Calculated properties

With r²SCAN+rVV10, we obtain for CsSb4O6Br [P6/mmm] a magnetic moment per atom of 0.00 μB/atom. Calculations on niobium ditelluride [Fd-3m] with r²SCAN+rVV10 yield a D_calc of 7.10 g/cc, an energy above the convex hull of competing phases of 117 meV/atom, a cohesive energy of the solid of 4.36 eV per atom and a DOS at the Fermi level of 0.67 per eV per atom. Experiment gives NbTe2 (hexagonal) a density of 7.6 g/cm³ (298 K). With r2SCAN, we obtain for Ga2 Na1 Zn2 [I4/mmm] a magnetic moment per atom of 0.00 μB/atom. Calculations on N2 Na2 O5 [P1] with r2SCAN yield a static k value of 6.6.